According to r2SCAN+rVV10, Fr2TlSbBr6 (Fm-3m) has an electron effective mass of 0.29 m_0.
According to DFT-r2SCAN, K3Ta3O6(BO3)2 (P-62m) has a G-modulus of 65.0 GPa, a Young's modulus E of 172 GPa, a ν of 0.33, a ρ of 5.54 g/cm3, an inverse volume compressibility of 165 GPa and an elastic anisotropy index Aᵁ of 3.2. In the lab, K3Ta3O6(BO3)2 (P-62m) shows a density of 5.61 g/cm³ (single crystal, measured density).